PET-OMat-S (machine-learned potential) run on In4P2AsSb (I-42m), silicon at the arsenic position (Si_As), 1 in every 4 substituted finished: energy of substitution = 1.3 eV
PBEsol run on Hf5Mo5Ge6 (P321), bismuth at the germanium position (Bi_Ge) (next to 2 Ge, 5 Hf and 4 Mo), 1 in every 12 substituted finished: energy of substitution = 2.5 eV
MACE-MPA-0 (machine-learned potential) run on LiRuPb2O6 (P2_1/c), sulfur at the oxygen position (S_O) (site 3 of 3), 1 in every 24 substituted finished: energy of substitution = 1.8 eV
vdW-DF-cx run on Pd25Ge9 (P-3), platinum at the palladium position (Pt_Pd) (next to 3 Ge and 9 Pd), 1 in every 25 substituted (remark: doubtful: it includes the strain energy of another functional's geometry) finished: energy of substitution = 0.2 eV
PBEsol run on GaPO2S2 (P1), I substituting for S (site 1 of 2), 1 in 12 finished: energy of substitution = 1.8 eV
PBEsol run on pyrite-type palladium pernitride (Pa-3), zirconium at the palladium position (Zr_Pd), 1 in every 16 substituted finished: energy of substitution = -2.5 eV
HSE06 run on Sn5BiSe6 (C2/m), indium at the tin position (In_Sn) (site 3 of 3), 1 in every 20 substituted (remark: doubtful: it includes the strain energy of another functional's geometry) finished: energy of substitution = -0.7 eV
LDA run on stannite Ag2CdSnS4, bismuth at the sulfur position (Bi_S), 1 in every 16 substituted (remark: doubtful: it includes the strain energy of another functional's geometry) finished: energy of substitution = 1.8 eV